Within r²SCAN on HSE06 geometries, the complex formed by an Al dopant on a Hf site and a F dopant on an O site (AlHf–FO) in o-HfO<sub>2</sub> (Pca2<sub>1</sub>, no. 29) (charge -1, spin 1/2, on the O site with 3 Hf at a mean 2.10 Å, about C1 symmetry, nucleus: Hf with 6 O at 2.05 to 2.38 Å and 1 F at 2.47 Å, with the most spin) (remark: this charge is never the stable one; the electron may be partly the host's own) is found to have a N↑ − N↓ in the atom's Voronoi cell of 0.260 electrons.
The complex formed by a F dopant on a C site and a Ga dopant on a Si site (FC–GaSi) in 4H-CSi (P6<sub>3</sub>mc, no. 186) (4H polytype, charge +1, spin 1/2, on the hexagonal site of Si and the quasi-cubic site of C, about C1 symmetry, nucleus: Si with 4 C at 1.84 to 1.90 Å, 3.14 Å from the atom with the most spin) was studied in PBEsol on HSE06 geometries (remark: this charge is never the stable one), where its N↑ − N↓ in the atom's Voronoi cell equals 0.016 electrons.